DFT results

Calculations on orthorhombic perovskite BaTiO₃(100)/Ba₃MgNb₂O₉(011̄1) with r²SCAN+rVV10 with HSE06 band edges yield a band offset VBM(BaTiO₃) − VBM(Ba₃MgNb₂O₉) of 0.346 eV and a band offset CBM(BaTiO₃) − CBM(Ba₃MgNb₂O₉) of -0.397 eV.
With r²SCAN+rVV10 with HSE06 band edges, we obtain for BeTe(100)/BaGeO₃(001) a band offset VBM(BeTe) − VBM(BaGeO₃) of 3.92 eV and a band offset CBM(BeTe) − CBM(BaGeO₃) of 0.797 eV.
Calculations on CdP₂(100)/Bi₂SiO₅(110), fit 2 with r²SCAN+rVV10 with HSE06 band edges yield a band offset VBM(CdP₂) − VBM(Bi₂SiO₅) of 1.50 eV and a band offset CBM(CdP₂) − CBM(Bi₂SiO₅) of -0.118 eV.
With r²SCAN+rVV10 with HSE06 band edges, we obtain for cubic CsPbBr₃(110)/InP(110) a band offset VBM(CsPbBr₃) − VBM(InP) of 0.0851 eV and a band offset CBM(CsPbBr₃) − CBM(InP) of -0.275 eV.
Calculations on Pm-3m Na3OCl(100) on P42/mnm SnO2(100) with r²SCAN+rVV10 with HSE06 band edges yield a band offset VBM(Na₃OCl) − VBM(SnO₂) of 0.694 eV and a band offset CBM(Na₃OCl) − CBM(SnO₂) of 1.50 eV.
Calculations on LiTa₃O₈(010)/Ca₂Si(100), fit 3 with r²SCAN+rVV10 with HSE06 band edges yield a band offset VBM(LiTa₃O₈) − VBM(Ca₂Si) of -4.39 eV and a band offset CBM(LiTa₃O₈) − CBM(Ca₂Si) of -0.165 eV.
Calculations on Fm-3m CsH(100) on Fd-3m Ge(100) with r²SCAN+rVV10 with HSE06 band edges yield a band offset VBM(CsH) − VBM(Ge) of -0.793 eV and a band offset CBM(CsH) − CBM(Ge) of 1.76 eV.
Calculations on GdVO₄(110)/FeAs₂(001) with r²SCAN+rVV10 with HSE06 band edges (remark: 4f levels left out) yield a band offset VBM(GdVO₄) − VBM(FeAs₂) of -3.60 eV and a band offset CBM(GdVO₄) − CBM(FeAs₂) of -0.464 eV.
Calculations on Pc Ag2ZnSiS4(010) on I4/mmm Bi2O2Se(101) with r²SCAN+rVV10 with HSE06 band edges yield a band offset VBM(Ag₂ZnSiS₄) − VBM(Bi₂O₂Se) of -0.252 eV and a band offset CBM(Ag₂ZnSiS₄) − CBM(Bi₂O₂Se) of 1.78 eV.
Calculations on Bi₂Te₂S(0001)/PdP₂O₆(210) with r²SCAN+rVV10 with HSE06 band edges yield a band offset VBM(Bi₂Te₂S) − VBM(PdP₂O₆) of 1.56 eV and a band offset CBM(Bi₂Te₂S) − CBM(PdP₂O₆) of -2.16 eV.
With r²SCAN+rVV10 with HSE06 band edges, we obtain for Ba₃MgNb₂O₉(101̄2)/CuInS₂(101) a band offset VBM(Ba₃MgNb₂O₉) − VBM(CuInS₂) of -2.33 eV and a band offset CBM(Ba₃MgNb₂O₉) − CBM(CuInS₂) of 0.737 eV.
With r²SCAN+rVV10 with HSE06 band edges, we obtain for KAlF₄(001)/SnO₂(100) a band offset VBM(KAlF₄) − VBM(SnO₂) of 1.87 eV and a band offset CBM(KAlF₄) − CBM(SnO₂) of 8.71 eV.
With r²SCAN+rVV10 with HSE06 band edges, we obtain for BaTiSi₃O₉(0001)/CrBr₃(0001) a band offset VBM(BaTiSi₃O₉) − VBM(CrBr₃) of -0.193 eV and a band offset CBM(BaTiSi₃O₉) − CBM(CrBr₃) of 1.87 eV.
With r²SCAN+rVV10 with HSE06 band edges, we obtain for CdBr₂(0001) [4H polytype]/CdAs₂O₆(101̄0) a band offset VBM(CdBr₂) − VBM(CdAs₂O₆) of 2.44 eV and a band offset CBM(CdBr₂) − CBM(CdAs₂O₆) of 2.11 eV.
With r²SCAN+rVV10 with HSE06 band edges, we obtain for LiI(100)/InP(100) a band offset VBM(LiI) − VBM(InP) of -1.06 eV and a band offset CBM(LiI) − CBM(InP) of 2.52 eV.
With r²SCAN+rVV10 with HSE06 band edges, we obtain for Cm AlGa3N4(010) [wurtzite (11-20)] on Fd-3m Ca2Ta2O7(100) a band offset VBM(AlGa₃N₄) − VBM(Ca₂Ta₂O₇) of -0.284 eV and a band offset CBM(AlGa₃N₄) − CBM(Ca₂Ta₂O₇) of -0.263 eV.